Computed values

HfSnS₄ (P2/m); r2SCAN+rVV10; effective electron mass along a*: 0.22 m₀; electron effective mass along [010]: 0.45 m₀; c-axis electron effective mass: 1.5 m₀
BaSb₂F₈ (C2/m); r2SCAN+rVV10; effective mass of electrons at an angle of 11° to the normal of the (100) plane: 0.77 m₀; me* at 11° from c: 0.78 m₀; electron effective mass along [010]: 2.2 m₀
Cs2Cu2NiF6 (C2/m); r2SCAN+U; electron effective mass along [010]: 0.56 m₀; effective mass of electrons in the [10−1] direction: 0.70 m₀; electron effective mass at 23° from c*: 0.87 m₀
Sr₅OSe₄ (I4); r2SCAN+rVV10; effective mass of electrons in the (001) plane: 0.54 m₀; c-axis electron effective mass: 0.49 m₀
ScP₃O₉ (Cc); r2SCAN; c-axis electron effective mass: 9.8 m₀; electron effective mass along [010]: 25 m₀; effective electron mass along a*: 27 m₀
NbBO4 (I-4); r2SCAN; effective mass of electrons in the (001) plane: 3.2 m₀; c-axis electron effective mass: 3.7 m₀
Fr₂KGa₉ (I-4m2); r2SCAN; effective mass of electrons in the (001) plane: 0.14 m₀; c-axis electron effective mass: 0.56 m₀
C₁₅H₂₁Br₃ (R3); r2SCAN+rVV10; effective mass of electrons in the (001) plane: 7.6 m₀; c-axis electron effective mass: 2.0 m₀
6H-perovskite Ba₃TmRu₂O₉; r2SCAN; effective mass of electrons in the (001) plane: 6.6 m₀
Dion–Jacobson layered perovskite RbCa₂Nb₃O₁₀; r2SCAN; effective mass of electrons in the (001) plane: 0.31 m₀
C₆H₁₁N₃O₆ (P-1); r2SCAN+rVV10; electron effective mass at 5° from c*: 4.8 m₀; electron effective mass at 6° from the b axis: 11 m₀
Cs2PbThS4 (P2/m); r2SCAN+rVV10; electron effective mass along [010]: 0.46 m₀; effective mass of electrons in the [101] direction: 0.58 m₀; electron m* at 6° relative to [10−1]: 2.8 m₀
WSeS (P-3m1); r2SCAN+rVV10; effective mass of electrons in the (001) plane: 0.57 m₀; c-axis electron effective mass: 0.55 m₀
RbTcBr₅ (C2/c); r2SCAN+rVV10; c-axis electron effective mass: 0.26 m₀; electron effective mass along [010]: 16 m₀
TmSI (Pmmn); r2SCAN+rVV10; me* along a: 0.42 m₀; electron effective mass along [010]: 1.2 m₀; c-axis electron effective mass: 1.9 m₀
Co₂O(AsO₄) (Pnnm); r2SCAN+U; c-axis electron effective mass: 0.61 m₀; me* along a: 16 m₀; electron effective mass along [010]: 18 m₀
Cs₃Mo₂O₆F₃ (P6₃/mmc); r2SCAN; effective mass of electrons in the (001) plane: 38 m₀; c-axis electron effective mass: 18 m₀
Cs₂NiPu₃O₁₂ (R-3m); r2SCAN; effective mass of electrons in the (001) plane: 7.4 m₀
Cs₆HCl₂F₃ (C2/m); r2SCAN+rVV10; electron effective mass along [010]: 0.62 m₀; me* at 10° from c: 0.72 m₀; effective mass of electrons at an angle of 10° to the normal of the (100) plane: 0.82 m₀
SrNbO₂N (P4mm); r2SCAN; effective mass of electrons in the (001) plane: 0.42 m₀; c-axis electron effective mass: 11 m₀
K2PuO4(O2) (C2/m); r2SCAN; effective mass of electrons at an angle of 3° to the crystallographic a axis: 21 m₀; electron effective mass at 3° from c*: 27 m₀
inverse spinel CoGa₂O₄ (Imma); r2SCAN+U; me* along a: 0.27 m₀; c-axis electron effective mass: 0.28 m₀; electron effective mass along [010]: 0.30 m₀
SrMg3TiN4 (Cm); r2SCAN; electron effective mass along [010]: 1.0 m₀; electron m* at 20° relative to [101]: 2.4 m₀; electron m* at 6° relative to [10−1]: 2.8 m₀
C₁₀H₂₄Mn₂O₁₄ (P-1); r2SCAN+rVV10; electron m* at 18° relative to [10−1]: 3.8 m₀; electron m* at 19° relative to [101]: 5.8 m₀; electron effective mass m* along a direction tilted 8° from the reciprocal axis b*: 28 m₀
K2MnBr4Cl2 (C2/m); r2SCAN+U+rVV10; c-axis electron effective mass: 1.1 m₀; effective electron mass along a*: 3.4 m₀; electron effective mass along [010]: 5.4 m₀
BaNpNbO6 (P-31c); r2SCAN; effective mass of electrons in the (001) plane: 3.6 m₀
Li₄PtSiO₆ (C2); r2SCAN; effective mass of electrons at an angle of 6° to the normal of the (100) plane: 5.2 m₀; electron effective mass along [010]: 5.8 m₀; me* at 6° from c: 6.0 m₀
Cr(NH₃)₃Br₃ (P-1); r2SCAN+U+rVV10; electron m* at 14° relative to [1−10]: 3.0 m₀; electron m* at 6° relative to [10−1]: 8.9 m₀
Mg₃TeSe₂ (Cc); r2SCAN+rVV10; effective mass of electrons at an angle of 12° to the crystallographic a axis: 0.21 m₀; electron effective mass along [010]: 0.21 m₀; electron effective mass at 12° from c*: 0.21 m₀
K₃Ce₃ZrS₈ (R-3m); r2SCAN+rVV10; effective mass of electrons in the (001) plane: 0.76 m₀; c-axis electron effective mass: 1.9 m₀
Cu₂MgRh₄S₈ (R-3m); r2SCAN; effective mass of electrons in the (001) plane: 0.63 m₀; c-axis electron effective mass: 0.57 m₀
V3Si2O5(OH)4 (P31m); r2SCAN+U+rVV10; effective mass of electrons in the (001) plane: 0.51 m₀; c-axis electron effective mass: 0.66 m₀